At the PBEsol level, hexagonal In1 Mo3 O9 in P6mm (+3.6% uniaxial strain along [0001], other dimensions held) shows a net magnetization of 0.1 μB/atom.
According to LAK, tetragonal Ag4 Mo1 in I4/m has a net magnetization of 0.6 μB/atom.
At the r2SCAN level, Cu3Co5 in Pmm2 shows a net magnetization of 1.1 μB/atom.
At the r2SCAN level, monoclinic Cr1 N6 Ti1 Zr4 in C2/m shows a net magnetization of 0.2 μB/atom.
According to TM, orthorhombic Co1 Pt4 Rh1 in Cmmm has a net magnetization of 0.5 μB/atom.
According to PBEsol, rhombohedral La2 Ni1 O6 V1 in R-3 (+1% biaxial strain in the (0001) plane, other dimensions held) (remark: not the ground state) has a net magnetization of 0.2 μB/atom.
According to r2SCAN, Fe8Au in Immm (spins ferromagnetic) has a net magnetization of 2.5 μB/atom.
According to rev-vdW-DF2, trigonal Fe1 O6 Ru1 Sr1 in P-31m (remark: not the ground state) has a net magnetization of 0.3 μB/atom.
At the LDA+U level, hexagonal Ag1 Cu1 Fe2 O4 in P-6m2 shows a net magnetization of 1.2 μB/atom.
According to HSE06+D3(BJ), tetragonal Br2 Ni1 O2 Sr2 in I4/mmm (spins ferromagnetic) (remark: doubtful: the run may have ended in a false, metastable or unconverged electronic or spin state) has a net magnetization of 0.0 μB/atom.
According to rVV10, orthorhombic Br1 I2 Ti1 in Ama2 (+1% uniaxial strain along [010]) (remark: doubtful: the k-mesh, or the interpolation on it, may be too coarse) has a net magnetization of 0.0 μB/atom.
According to LDA, tetragonal C1 Co2 Mg1 Ru1 in P4/mmm (-3% biaxial strain in the (001) plane) has a net magnetization of 0.0 μB/atom.
At the PBEsol level, cubic Fe4 Ga1 Sc1 in F-43m (spins parallel) shows a net magnetization of 1.0 μB/atom.
At the r2SCAN level, triclinic Cu1 O6 V2 in P-1 (+1% uniaxial strain along [001]) shows a net magnetization of 0.1 μB/atom.
At the r2SCAN level, orthorhombic Ni5 Pt7 in Pmm2 shows a net magnetization of 0.5 μB/atom.
At the PBEsol level, orthorhombic S3 Se1 Sn1 V1 in Ima2 (-2% biaxial strain in the (001) plane) shows a net magnetization of 0.1 μB/atom.
At the PBEsol level, rhombohedral Ca1 Cr1 F6 in R-3m shows a net magnetization of 0.2 μB/atom.
According to PBEsol+SOC, tetragonal C2 Pd1 U2 in I4/mmm (remark: doubtful) has a net magnetization of 0.4 μB/atom.
At the LDA level, Cu3Au-type Mn3Ge shows a net magnetization of 1.6 μB/atom. As measured, Mn3Ge (D0_22, I4/mmm) has a saturation moment per atom of 0.23 μB (298 K, composition Mn3.4Ge).
At the HSE06 level, cubic F3 Ga1 V1 in Pm-3m shows a net magnetization of 0.0 μB/atom.
According to PBEsol+SOC, tetragonal Al1 C1 Co2 Ru1 in P4/mmm has a net magnetization of 0.2 μB/atom.
According to BLYP, cubic Co4 Rh1 Ta1 in F-43m has a net magnetization of 0.9 μB/atom.
At the vdW-DF-cx level, CrAl4 in I4/m (spins alternating (110) planes) shows a net magnetization of 0.0 μB/atom.
According to LAK, tetragonal Co1 Fe4 Ni3 in P4mm (+2% biaxial strain in the (100) plane) has a net magnetization of 1.9 μB/atom.